Calculated properties

thallium iodide, 2D sheet
functional: DFT (LDA)
electron affinity (EA): 2.8 eV